First-principles data

crystal, symmetry, theory, result
In2MgSe4, "R-3m, #166", r2SCAN+rVV10, mass density 5.01 g/cm3; E_hull (compound itself excluded from the hull) -12 meV atom⁻¹; crystal binding energy relative to isolated atoms 3.47 eV per atom
Ti4Ni9Ga3, Pm-3m, PBE, mass density 7.65 g/cm3; E_hull (compound itself excluded from the hull) 51 meV atom⁻¹; crystal binding energy relative to isolated atoms 4.96 eV per atom; D(EF) 0.94 per eV per atom